Computed values

Calculations on Pd2NiSi2 (P3m1, trigonal) with GGA-PBEsol yield a unit cell dimension a of 3.700 angstrom, a cell length c of 12.71 angstrom, a theoretical density of 7.224 g/cm³ and a mean nearest-neighbour distance of 2.395 angstrom.
With GGA-PBEsol, we obtain for TiTa3B4 (Pmm2, orthorhombic) (+2.4% uniaxial deformation along [001], cell otherwise fixed) a density of states within about 0.2 eV of the Fermi energy of 0.245 states/eV per atom, an E_strained − E_unstrained of 9.912 meV/atom and a uniaxial stress σ (positive in tension) of 11.73 GPa.
With rev-vdW-DF2+SOC, we obtain for SnReS2Se2 (P-3m1, trigonal) a density of states within about 0.2 eV of the Fermi energy of 0.635 states/eV per atom, a largest local magnetic moment (spin contribution) of 0.517 Bohr magnetons and a largest orbital moment magnitude on any atom of 0.194 Bohr magnetons.
With PBEsol+DMFT, we obtain for Fe6BSi2 (P-62m, hexagonal) (under biaxial strain of +3% in the (0001) plane) a theoretical energy band gap of 0.00 eV.
Calculations on WCo5PtAl (Amm2, orthorhombic) with MACE-MPA-0 (machine-learned potential) yield a Hill-averaged shear modulus GH of 94.53 GPa, a Hill-averaged Young's modulus of 249.4 GPa, a ν (Hill average) of 0.319, a longitudinal sound speed in the polycrystalline material of 5.466 km s⁻¹, a polycrystalline shear wave velocity of 2.818 km s⁻¹ and a Debye temperature from elastic constants of 407.9 K.
Calculations on Ca4H6BrCl (C2/m) (-3% uniaxial strain along [010]) with GGA-PBEsol yield an average volume per atom of 13.8 Å³ per atom.
With r2SCAN-L, we obtain for C8H7SbO2 (P21, monoclinic) a theoretical energy band gap of 2.16 eV.
With BEEF-vdW, we obtain for In3GaAl3As7 (R3m, rhombohedral) a theoretical direct gap Eg,dir of 0.289 eV.